Q: What does LDA give for Nb<sub>2</sub>Mn<sub>3</sub>Ge in R-3m?
A: The DOS within ~0.4 eV of E<sub>F</sub> is 1.158 states/eV per atom, the spin polarization around the Fermi energy is 39.34 % and the largest local magnetic moment (spin contribution) is 1.008 Bohr magnetons.

Task: estimate the r2SCAN result for Ba<sub>2</sub>LaRuS<sub>5</sub>O in I4mm (remark: not the ground state).
Answer: heat of formation -1.74 eV/atom

Task: estimate the HSE06 result for a neutral Hf vacancy in HfZr3O8 in I-42m (48-atom cell).
Answer: calculated maximum gap around the Fermi energy 2.900 eV, calculated occupied-unoccupied gap 2.253 eV, total magnetization of the cell 4 Bohr magnetons and largest local magnetic moment (spin contribution) 0.709 Bohr magnetons

Q: What does HSE06 give for Ga at the Si position in Cu<sub>5</sub>Si<sub>2</sub>S<sub>7</sub> in P1 (1 in 4)?
A: The DOS within ~0.4 eV of E<sub>F</sub> is 0.344 states/eV per atom.

Q: What does r2SCAN give for neutral antisite Ca on the Ba sublattice in BaCaAu<sub>2</sub> in Fm-3m (32-atom cell, from the pure elements)?
A: The energy of formation is -0.27 eV.

Task: estimate the r2SCAN+rVV10 result for Cd4P7Te in P1 (middle pair).
Answer: pair interaction energy (negative = attractive) -0.895 eV

Q: What does WC give for the (11-20) surface plane of SrMgAgZn in R3m (9.3 Å film)?
A: The DOS within ~0.2 eV of E<sub>F</sub> is 0.662 states/eV per atom.

Q: What does HSE06 give for a neutral vacancy on the O sublattice (site 7 of 7) in MgZn<sub>6</sub>O<sub>7</sub> in Cm (28-atom cell)?
A: The calculated maximum gap around the Fermi energy is 2.440 eV and the calculated occupied-unoccupied gap is 2.440 eV.

Task: estimate the r2SCAN result for a neutral vacancy on the Mo sublattice in TaW<sub>2</sub>Mo in Fm-3m (32-atom cell, from the pure elements).
Answer: energy of formation 5.34 eV

Task: estimate the r2SCAN result for Fe2Pd6Cu in Fmmm (remark: without LO-TO splitting).
Answer: highest Γ-point phonon frequency 241 cm-1

Q: What does PBEsol give for ZrCuSi<sub>2</sub> in P4/nmm?
A: The lattice constant a is 3.680 Å, the c-axis lattice parameter is 8.948 Å, the crystal density is 5.781 g/cc, the average nearest-neighbour interatomic distance is 2.533 Å and the minimum nearest-neighbour distance is 2.399 Å.

Q: What does MACE-MPA-0 (machine-learned potential) give for Ti<sub>12</sub>C<sub>3</sub>ON<sub>2</sub> in Cmm2?
A: The heat of formation is -1.12 eV/atom.